Simulation summary

| crystal | method | remark | activation barrier from reactants adsorbed at infinite separation [eV] |
|---|---|---|---|
| the reaction CH3C(O)CHCHC(CC)CC* + O* → CH2C(O)CHCHC(CC)CC* + OH* on Ru(10-11) | RPBE//rev-vdW-DF2 | the barrier may be too low, as DFT didn't follow the whole path; the barrier may be far too high, as the path may not begin at the reactant's lowest pose | 1.44 |
| the reaction MoF2* + H* → MoF* + HF* on Mo(110) | optB88-vdW//rev-vdW-DF2 | the same calculation in rev-vdW-DF2 missed its lab check; a lower path, on which other bonds change too, may exist | 2.29 |
| step in which adsorbed C2H4 and adsorbed O react to give adsorbed CH2CH and adsorbed OH on Ir(111) | rev-vdW-DF2 | this method missed its lab check | 1.26 |
| the reaction CH3CH2C(O)CHCHCHCH* + O* → CH3CHC(O)CHCHCHCH* + OH* on Rh(111) | optB88-vdW//rev-vdW-DF2 | the same calculation in rev-vdW-DF2 missed its lab check; the barrier may be too low, as DFT didn't follow the whole path | 0.86 |
| the reaction TiI4* + AlCl3* → AlCl3I* + TiI3* on Al-terminated γ-TiAl(110) | optB88-vdW//rev-vdW-DF2 | the same calculation in rev-vdW-DF2 missed its lab check; an adsorbed state has a lower form, perhaps behind a barrier; DFT didn't follow the whole path | 0.12 |
| the reaction Ti(N(CH3)2)2Cl2* + AlI3* → Ti(N(CH3)2)2Cl* + AlClI3* on Al-terminated Al3Ti(110) | RPBE//rev-vdW-DF2 | the program warned about an electronic state; only an estimate, as no saddle converged; further bonds break past the saddle | 1.53 |